Simulation summary

HSE06 + spin-orbit coupling run on tetradymite-type Sb2Te2Se, p-type conduction finished: Seebeck coefficient at 300 K (doping 1e+18 per cm³) = 146 μV/K, Seebeck coefficient at 300 K (doping 1e+19 per cm³) = 90 μV/K, Seebeck coefficient at 300 K (doping 1e+20 per cm³) = 111 μV/K
HSE06 + spin-orbit coupling run on ScPtBi in F-43m, electrons finished: Seebeck coefficient at 300 K (doping 1e+18 per cm³) = -18 μV/K, Seebeck coefficient at 300 K (doping 1e+19 per cm³) = -106 μV/K, Seebeck coefficient at 300 K (doping 1e+20 per cm³) = -54 μV/K
HSE06 + spin-orbit coupling run on SrSnSi3O9 in P-6c2, CB electrons finished: Seebeck coefficient at 300 K (doping 1e+18 per cm³) = -405 μV/K, Seebeck coefficient at 300 K (doping 1e+19 per cm³) = -214 μV/K, Seebeck coefficient at 300 K (doping 1e+20 per cm³) = -66 μV/K
r2SCAN + spin-orbit coupling run on CdZn3Te4 in P-43m, holes finished: Seebeck coefficient at 300 K (doping 1e+18 per cm³) = 465 μV/K, Seebeck coefficient at 300 K (doping 1e+19 per cm³) = 271 μV/K, Seebeck coefficient at 300 K (doping 1e+20 per cm³) = 105 μV/K, Seebeck coefficient at 300 K (doping 1e+21 per cm³) = 30 μV/K